Simulation summary

hexagonal Mg<sub>2</sub>Pt (space group No. 180), -2% isotropic strain within the (10-10) plane; DFT (PBEsol); near-Fermi-level density of states (DOS, window half-width ≈ 0.4 eV): 0.339 states/eV per atom; strain-induced change in total energy: 8.091 meV atom⁻¹; average in-plane normal stress (+ tensile, − compressive): -3.596 GPa
monoclinic Ti<sub>4</sub>Pt<sub>3</sub>NiSi<sub>8</sub> (space group No. 6), +2% strain along the [001] axis, no transverse cell relaxation; DFT (r2SCAN); near-Fermi-level density of states (DOS, window half-width ≈ 0.4 eV): 0.536 states/eV per atom
Zr3Nb3CN5 (space group Cm); DFT (PBEsol); near-Fermi-level density of states (DOS, window half-width ≈ 0.4 eV): 0.354 states/eV per atom
monoclinic AlB<sub>7</sub>N<sub>6</sub>Sb<sub>2</sub> (space group No. 6); PBE+D3(BJ); near-Fermi-level density of states (DOS, window half-width ≈ 0.4 eV): 0.134 states/eV per atom
trigonal Nb<sub>4</sub>CS<sub>3</sub> (space group No. 156); DFT (PBE); near-Fermi-level density of states (DOS, window half-width ≈ 0.4 eV): 0.648 states/eV per atom
Cu12As4S13 (space group I-43m), +2% biaxial strain in the (001) plane; DFT (PBEsol); near-Fermi-level density of states (DOS, window half-width ≈ 0.4 eV): 0.340 states/eV per atom; strain-induced change in total energy: 2.958 meV atom⁻¹; average in-plane normal stress (+ tensile, − compressive): 1.584 GPa
Ir3Ge7-type Mo<sub>3</sub>Sb<sub>7</sub>, pressure: 3 GPa; DFT (PBE) (remark: doubtful); near-Fermi-level density of states (DOS, window half-width ≈ 0.4 eV): 0.718 states/eV per atom
trigonal CoAgNi (space group No. 156), under uniaxial strain of -2.25% in the [0001] direction; DFT (PBEsol) (remark: doubtful); near-Fermi-level density of states (DOS, window half-width ≈ 0.4 eV): 1.083 states/eV per atom; largest on-site spin moment: 1.808 μ_B; strain-induced change in total energy: 5.166 meV atom⁻¹; uniaxial normal stress (compression negative): -5.570 GPa
monoclinic HfZrTi<sub>2</sub>Si<sub>2</sub>Ge<sub>2</sub> (space group No. 6), -3% isotropic strain within the (100) plane; SCAN; near-Fermi-level density of states (DOS, window half-width ≈ 0.4 eV): 0.360 states/eV per atom
orthorhombic Ru<sub>2</sub>RhCo (space group No. 25), (001) in-plane biaxial strain of +3%, no out-of-plane cell relaxation; DFT (PBEsol); near-Fermi-level density of states (DOS, window half-width ≈ 0.4 eV): 1.271 states/eV per atom; largest on-site spin moment: 1.361 μ_B; average in-plane normal stress (+ tensile, − compressive): 18.40 GPa
W3MoGeSi7 (space group Cm); DFT (PBEsol); near-Fermi-level density of states (DOS, window half-width ≈ 0.4 eV): 0.142 states/eV per atom
orthorhombic WSb<sub>2</sub> (space group No. 58); optB86b-vdW; near-Fermi-level density of states (DOS, window half-width ≈ 0.4 eV): 0.741 states/eV per atom
orthorhombic TiSnSe<sub>4</sub> (space group No. 74); DFT (PBEsol); near-Fermi-level density of states (DOS, window half-width ≈ 0.4 eV): 0.372 states/eV per atom
orthorhombic TaV<sub>7</sub>N<sub>8</sub> (space group No. 42); DFT (LDA); near-Fermi-level density of states (DOS, window half-width ≈ 0.4 eV): 0.187 states/eV per atom
orthorhombic FeSe (space group No. 67), +2.4% isotropic strain within the (001) plane; rev-vdW-DF2; near-Fermi-level density of states (DOS, window half-width ≈ 0.4 eV): 0.647 states/eV per atom; largest on-site spin moment: 1.534 μ_B; strain-induced change in total energy: 6.212 meV atom⁻¹; average in-plane normal stress (+ tensile, − compressive): 2.196 GPa
monoclinic Sn<sub>3</sub>Si<sub>4</sub>C<sub>5</sub>Ge<sub>2</sub> (space group No. 8); DFT (PBE); near-Fermi-level density of states (DOS, window half-width ≈ 0.4 eV): 0.182 states/eV per atom
cubic Au<sub>4</sub>In<sub>5</sub>Ga<sub>3</sub> (space group No. 215); DFT (PBEsol); near-Fermi-level density of states (DOS, window half-width ≈ 0.4 eV): 0.326 states/eV per atom
orthorhombic WRe<sub>3</sub>O<sub>12</sub> (space group No. 25), under uniaxial strain of +1.6% in the [100] direction; rVV10 (remark: doubtful); near-Fermi-level density of states (DOS, window half-width ≈ 0.4 eV): 0.347 states/eV per atom
monoclinic Ni<sub>8</sub>GeSi<sub>7</sub> (space group No. 6), under uniaxial strain of +1.5% in the [100] direction; DFT (PBE); near-Fermi-level density of states (DOS, window half-width ≈ 0.4 eV): 0.296 states/eV per atom; uniaxial normal stress (compression negative): 1.606 GPa
trigonal TiNb<sub>5</sub>CN<sub>5</sub> (space group No. 156), pressure: 8 GPa; DFT (PBEsol); near-Fermi-level density of states (DOS, window half-width ≈ 0.4 eV): 0.418 states/eV per atom
CoAgP4 (space group P21/c), on the lattice of CoAgAs4; DFT (PBE); near-Fermi-level density of states (DOS, window half-width ≈ 0.4 eV): 0.506 states/eV per atom
Ta<sub>3</sub>AlC<sub>2</sub> MAX phase, -2% isotropic strain within the (0001) plane; WC; near-Fermi-level density of states (DOS, window half-width ≈ 0.4 eV): 0.159 states/eV per atom
monoclinic HfZrAs<sub>2</sub>P<sub>2</sub> (space group No. 6), +2.4% strain along the [100] axis, no transverse cell relaxation; SCAN; near-Fermi-level density of states (DOS, window half-width ≈ 0.4 eV): 0.143 states/eV per atom
WTa3Se5Te3 (space group P3m1); DFT (r2SCAN); near-Fermi-level density of states (DOS, window half-width ≈ 0.4 eV): 0.553 states/eV per atom
cubic La<sub>3</sub>Pt<sub>3</sub>Sb<sub>4</sub> (space group No. 220); DFT (PBEsol); near-Fermi-level density of states (DOS, window half-width ≈ 0.4 eV): 0.787 states/eV per atom
Hf3NbO8 (space group P-4m2), at 6 GPa; DFT (r2SCAN) (remark: doubtful); near-Fermi-level density of states (DOS, window half-width ≈ 0.4 eV): 0.260 states/eV per atom
NbO2 (space group C2/m), -3% uniaxial strain along [001]; DFT (r2SCAN) (remark: doubtful: the average over energy may be far from the value at the Fermi level itself, and can even change the other way); near-Fermi-level density of states (DOS, window half-width ≈ 0.4 eV): 0.294 states/eV per atom
MnFeNi6 (space group Cmmm), +1.5% biaxial strain in the (001) plane; r2SCAN+rVV10; near-Fermi-level density of states (DOS, window half-width ≈ 0.4 eV): 0.498 states/eV per atom; spin polarisation in the vicinity of the Fermi level: -39.12 %; largest on-site spin moment: 3.519 μ_B
rhombohedral RuPdSi<sub>4</sub> (space group No. 166); DFT (PBE); near-Fermi-level density of states (DOS, window half-width ≈ 0.4 eV): 0.347 states/eV per atom
hexagonal Ta<sub>3</sub>MoTe<sub>8</sub> (space group No. 187); DFT (LDA) (remark: doubtful); near-Fermi-level density of states (DOS, window half-width ≈ 0.4 eV): 0.594 states/eV per atom
orthorhombic Hf<sub>2</sub>Ti<sub>5</sub>N<sub>7</sub> (space group No. 71), -1.2% isotropic strain within the (001) plane; DFT (PBE); near-Fermi-level density of states (DOS, window half-width ≈ 0.4 eV): 0.378 states/eV per atom
orthorhombic PtGa<sub>4</sub> (space group No. 69); DFT (PBEsol); near-Fermi-level density of states (DOS, window half-width ≈ 0.4 eV): 0.374 states/eV per atom